- F6HgSn (R-3): DFT (r2SCAN) enthalpy of formation -2.30 eV/atom
- Al2MgS4 (I-4): DFT (r2SCAN) modulus of elasticity in shear 24 GPa, Young's modulus of elasticity 61 GPa
- BiPb5Te6 (P-3m1): DFT (r2SCAN) vF (rms) 4.32 10⁵ m/s, plasma energy along the a direction 2.73 eV, plasma energy along the b direction 2.73 eV, plasma energy along the c direction 1.67 eV
- ZrTi4N4 (I4/m): DFT (r2SCAN) enthalpy of formation -1.77 eV/atom
- FNi2O4P (P21/c): DFT (r2SCAN) mass per unit volume 4.13 g/cm3, formation energy with respect to competing phases 21 meV per atom, cohesive energy 5.07 eV/atom
- RbGaSi7Te12 (P1): hybrid DFT (HSE06) calculated band gap 2.48 eV
- Li3Zr4Pt4In3Sn (R3m): HSE06, on the structure from r2SCAN+rVV10 high-frequency dielectric constant (HSE06) 15.96
- As3Nb4Te2 (R3m): optB86b-vdW enthalpy of formation -0.58 eV/atom
- Bi7O16Tl8Y (P2): DFT (r2SCAN) mass per unit volume 8.24 g/cm3, formation energy with respect to competing phases 84 meV per atom, cohesive energy 3.76 eV/atom
- Co3Mn (P4/mmm): DFT (r2SCAN) volume per atom 11.6 Å3/atom
- Hf4N8Sc3 (C2/m): DFT (r2SCAN) incompressibility 221 GPa
- Ta2V4O9 (P-3c1): r2SCAN+U formation energy with respect to competing phases -9 meV per atom
- N3Sc3Zr (Cm), spin-orbit: if heavy: r2SCAN with the coupling to phonons Sommerfeld coefficient γ (r2SCAN, SOC-corrected where applicable) 9.76 mJ/(mol K²)
- LiO6SbW (R3): DFT (r2SCAN) net spin moment 0.00 μ_B/atom
- chalcopyrite As2BeGe, (114) facet: DFT (r2SCAN) (remark: may be polar) surface energy σ 1.03 J/m2
- Hf2Nb9Tc (Pmm2): DFT (r2SCAN) volume per atom 18.2 Å3/atom